formula  symmetry  functional  electrons per atom (filled shells, Sb 5p)  band centre from the Fermi level (filled shells, Sb 5p) [eV]
PdSmSb  P63/mmc  r²SCAN  3.8  -3.41